Simulation summary

Cd1 Cu1 F4 (I4/mcm) by DFT-HSE06 (remark: without scattering by spins) → aa component of the lattice thermal conductivity tensor at 300 K (phonon Boltzmann equation, DFT-HSE06) 2.56 W m-1 K-1, lattice thermal conductivity along the b axis at 300 K from the Boltzmann transport equation with HSE06 2.56 W m-1 K-1, lattice thermal conductivity along the c axis at 300 K (BTE, HSE06) 2.87 W m-1 K-1, direction-averaged LTC in the isotopically pure limit at 300 K (phonon BTE at the HSE06 level) 2.67 W m-1 K-1, largest eigenvalue of the κl tensor at 300 K (HSE06 + BTE) 2.87 W m-1 K-1
Ga2 P1 Sb1 (I-42d) by DFT-HSE06 → aa component of the lattice thermal conductivity tensor at 300 K (phonon Boltzmann equation, DFT-HSE06) 28.71 W m-1 K-1, lattice thermal conductivity along the b axis at 300 K from the Boltzmann transport equation with HSE06 28.71 W m-1 K-1, lattice thermal conductivity along the c axis at 300 K (BTE, HSE06) 25.78 W m-1 K-1, phonon mean-free-path at a normalised accumulated thermal conductivity of 0.5 at 300 K (Peierls–Boltzmann equation, HSE06) 306.0 nm, direction-averaged LTC in the isotopically pure limit at 300 K (phonon BTE at the HSE06 level) 28.84 W m-1 K-1, HSE06 four-phonon scattering fraction for heat-carrying modes at 300 K 12.9 %
Tb2Se3 (Pnma) by DFT-HSE06 → aa component of the lattice thermal conductivity tensor at 300 K (phonon Boltzmann equation, DFT-HSE06) 1.80 W m-1 K-1, lattice thermal conductivity along the b axis at 300 K from the Boltzmann transport equation with HSE06 2.80 W m-1 K-1, lattice thermal conductivity along the c axis at 300 K (BTE, HSE06) 1.88 W m-1 K-1, phonon mean-free-path at a normalised accumulated thermal conductivity of 0.5 at 300 K (Peierls–Boltzmann equation, HSE06) 15.4 nm, direction-averaged LTC in the isotopically pure limit at 300 K (phonon BTE at the HSE06 level) 2.18 W m-1 K-1, HSE06-BTE ratio of four-phonon to total scattering for heat-conducting modes at T = 300 K 6.6 %
Te3 Y2 (Fddd) by DFT-HSE06 → aa component of the lattice thermal conductivity tensor at 300 K (phonon Boltzmann equation, DFT-HSE06) 2.42 W m-1 K-1, lattice thermal conductivity along the b axis at 300 K from the Boltzmann transport equation with HSE06 2.64 W m-1 K-1, lattice thermal conductivity along the c axis at 300 K (BTE, HSE06) 2.43 W m-1 K-1, phonon mean-free-path at a normalised accumulated thermal conductivity of 0.5 at 300 K (Peierls–Boltzmann equation, HSE06) 64.3 nm, direction-averaged LTC in the isotopically pure limit at 300 K (phonon BTE at the HSE06 level) 2.52 W m-1 K-1, HSE06-BTE ratio of four-phonon to total scattering for heat-conducting modes at T = 300 K 5.7 %
YAlTeO6 (P-31c) by DFT-HSE06 → aa component of the lattice thermal conductivity tensor at 300 K (phonon Boltzmann equation, DFT-HSE06) 12.70 W m-1 K-1, lattice thermal conductivity along the b axis at 300 K from the Boltzmann transport equation with HSE06 12.70 W m-1 K-1, lattice thermal conductivity along the c axis at 300 K (BTE, HSE06) 9.67 W m-1 K-1, phonon mean-free-path at a normalised accumulated thermal conductivity of 0.5 at 300 K (Peierls–Boltzmann equation, HSE06) 45.8 nm, direction-averaged LTC in the isotopically pure limit at 300 K (phonon BTE at the HSE06 level) 11.79 W m-1 K-1, HSE06-BTE ratio of four-phonon to total scattering for heat-conducting modes at T = 300 K 2.4 %
In1 Na1 Sn2 (P212121) by DFT-HSE06 → aa component of the lattice thermal conductivity tensor at 300 K (phonon Boltzmann equation, DFT-HSE06) 1.08 W m-1 K-1, lattice thermal conductivity along the b axis at 300 K from the Boltzmann transport equation with HSE06 0.77 W m-1 K-1, lattice thermal conductivity along the c axis at 300 K (BTE, HSE06) 0.83 W m-1 K-1, phonon mean-free-path at a normalised accumulated thermal conductivity of 0.5 at 300 K (Peierls–Boltzmann equation, HSE06) 30.9 nm, direction-averaged LTC in the isotopically pure limit at 300 K (phonon BTE at the HSE06 level) 0.90 W m-1 K-1, HSE06-BTE ratio of four-phonon to total scattering for heat-conducting modes at T = 300 K 13.4 %
O1 S3 Zn4 (P-43m) by DFT-HSE06 → aa component of the lattice thermal conductivity tensor at 300 K (phonon Boltzmann equation, DFT-HSE06) 21.12 W m-1 K-1, lattice thermal conductivity along the b axis at 300 K from the Boltzmann transport equation with HSE06 21.12 W m-1 K-1, lattice thermal conductivity along the c axis at 300 K (BTE, HSE06) 21.12 W m-1 K-1, phonon mean-free-path at a normalised accumulated thermal conductivity of 0.5 at 300 K (Peierls–Boltzmann equation, HSE06) 231.4 nm, direction-averaged LTC in the isotopically pure limit at 300 K (phonon BTE at the HSE06 level) 21.99 W m-1 K-1, HSE06-BTE ratio of four-phonon to total scattering for heat-conducting modes at T = 300 K 15.6 %
Ca1 Ge4 O9 (C2) by DFT-HSE06 → aa component of the lattice thermal conductivity tensor at 300 K (phonon Boltzmann equation, DFT-HSE06) 4.10 W m-1 K-1, lattice thermal conductivity along the b axis at 300 K from the Boltzmann transport equation with HSE06 3.13 W m-1 K-1, lattice thermal conductivity along the c axis at 300 K (BTE, HSE06) 7.75 W m-1 K-1, phonon mean-free-path at a normalised accumulated thermal conductivity of 0.5 at 300 K (Peierls–Boltzmann equation, HSE06) 23.1 nm, direction-averaged LTC in the isotopically pure limit at 300 K (phonon BTE at the HSE06 level) 4.78 W m-1 K-1, HSE06-BTE ratio of four-phonon to total scattering for heat-conducting modes at T = 300 K 5.7 %